{"formula": "Mg₇Zn", "sg": "P-6m2", "case": "+1% uniaxial strain along [1-100], other dimensions held", "xc": "rVV10", "remark": "doubtful", "density of states N(E) averaged over approximately E_F ± 0.2 eV [states/eV per atom]": 0.340}
{"formula": "HfMgTi₂Sb₂", "sg": "I4mm", "xc": "DFT (r2SCAN)", "remark": "doubtful: the average over energy may be far from the value at the Fermi level itself, and can even change the other way", "density of states N(E) averaged over approximately E_F ± 0.2 eV [states/eV per atom]": 0.810}
{"formula": "Fe5CoPd2Ni2", "sg": "P4/mmm", "case": "+2% biaxial strain in the (001) plane, other dimensions held", "xc": "hybrid DFT (HSE06)", "remark": "doubtful: it relaxed to a cell whose proportions differ from the given one's by over 8%", "density of states N(E) averaged over approximately E_F ± 0.2 eV [states/eV per atom]": 0.247, "spin polarisation of the electronic states near the Fermi level [%]": -4.70, "highest spin moment of any atom [μB]": 3.576, "total energy per atom referenced to zero strain [meV atom⁻¹]": 4.612, "mean biaxial stress (tension positive) [GPa]": 4.385}
{"formula": "YScTi₂V₂Ir₄", "sg": "C222", "case": "-4.5% biaxial strain in the (001) plane, other dimensions held", "xc": "DFT-PBEsol", "density of states N(E) averaged over approximately E_F ± 0.2 eV [states/eV per atom]": 0.636, "total energy per atom referenced to zero strain [meV atom⁻¹]": 100.2, "mean biaxial stress (tension positive) [GPa]": -22.25}
{"formula": "anti-CdCl2-type diyttrium carbide", "case": "+5.4% shear strain between [0001] and [11-20]", "xc": "revTPSS", "density of states N(E) averaged over approximately E_F ± 0.2 eV [states/eV per atom]": 0.898, "average Fermi velocity [10⁵ m/s]": 2.110}
{"formula": "TaMo", "sg": "C2/m", "xc": "DFT-PBEsol", "density of states N(E) averaged over approximately E_F ± 0.2 eV [states/eV per atom]": 0.610, "Hill shear modulus [GPa]": 98.41, "VRH-averaged elastic modulus E [GPa]": 260.3, "Poisson's ratio from the Hill-averaged bulk and shear moduli": 0.323, "aggregate compressional wave velocity V_P [km s⁻¹]": 5.174, "speed of sound (shear waves, polycrystal) [km s⁻¹]": 2.647}
{"formula": "PdAuSb2", "sg": "P-3m1", "case": "at 4 GPa", "xc": "DFT (r2SCAN)", "density of states N(E) averaged over approximately E_F ± 0.2 eV [states/eV per atom]": 0.384, "average Fermi velocity [10⁵ m/s]": 8.118}
{"formula": "In₃S₄", "sg": "C2/m", "xc": "HSE12s", "density of states N(E) averaged over approximately E_F ± 0.2 eV [states/eV per atom]": 0.138, "relative energy vs. the Fd-3m polymorph [meV atom⁻¹]": 7.83}